{"compound": "Cu4Pt3Co", "space_group": "P-1", "method": "DFT-PBEsol", "calculated E_gap [eV]": 0.00}
{"compound": "GeSi13", "space_group": "Cm", "system": "neutral Ge self-interstitial, 28-atom host supercell, Ge-rich regime", "method": "WC", "remark": "doubtful: it includes the strain energy of another functional's geometry", "defect formation energy [eV]": 3.40}
{"compound": "MgHf4Zr5", "space_group": "P4/mmm", "method": "DFT-r2SCAN", "lattice parameter along the a axis [Å]": 3.176, "c lattice constant [Å]": 22.73, "density [g/cm^3]": 8.652, "mean nearest-neighbour distance [Å]": 3.156, "minimum interatomic distance [Å]": 3.127}
{"compound": "V3TiB4", "space_group": "Cm", "method": "MACE-MPA-0 (machine-learned potential)", "K_0 [GPa]": 285}